Calculated properties

crystal, space group, system, method, remark, length of the most stretched Pt–Pt bond at 7% shear strain [Å], length of the most stretched Pt–Pt bond at 10.5% shear strain [Å], length of the most stretched Pt–Pt bond at 12.2% shear strain [Å], length of the most stretched Pt–Pt bond at 13.1% shear strain [Å], length of the most stretched Pt–Pt bond at 14% shear strain [Å], length of the most stretched Pt–Pt bond at 15.8% shear strain [Å]
cubic Pt, "Fm3̄m, #225", "(110)[001] shear loading, all other σij = 0", r2SCAN, "a lower, probably false magnetic state was set aside; past the first instability in r2SCAN", 2.871, 2.925, 2.955, 2.970, 2.986, 3.019